First-principles data

| compound | symmetry | system | functional | result |
|---|---|---|---|---|
| TiCoNiAl | P4/nmm, No. 129 | - | DFT-PBEsol | crystallographic density Dx 6.508 g/cm³; average nearest-neighbor distance 2.474 Å |
| GdAgOS | P4/nmm, No. 129 | - | DFT-PBEsol | crystallographic density Dx 7.781 g/cm³; average nearest-neighbor distance 2.453 Å; a 3.895 Å; c 8.810 Å; average distance from the S site to its 4 nearest neighbors 2.646 Å |
| Ca2LaInS4 | P2/m | - | DFT-PBEsol | calculated E_gap 0.00 eV |
| HfTiNb2Si8 | P2, No. 3 | - | SevenNet-0 (machine-learned potential) | ΔHf -0.56 eV per atom |
| Co2Pt | Cmcm, No. 63 | - | DFT-HSE06 | net magnetization 1.50 μB/atom |
| Mo4InAlC2 | P-6m2, No. 187 | - | optB88-vdW | ΔHf -0.11 eV per atom |
| InGa3AlSb5 | Cm, No. 8 | +1.5% uniaxial strain along [1-100] | DFT-r2SCAN | energy relative to the unstrained structure 1.559 meV atom⁻¹; stress along the uniaxial loading direction (positive for tension) 1.157 GPa |
| Mg4SiGeO8 | F-43m, No. 216 | -0.75% biaxial strain in the (001) plane | DFT-HSE06 | calculated direct band gap 6.081 eV; energy relative to the unstrained structure 1.303 meV atom⁻¹; average in-plane normal stress (+ tensile, − compressive) -2.692 GPa |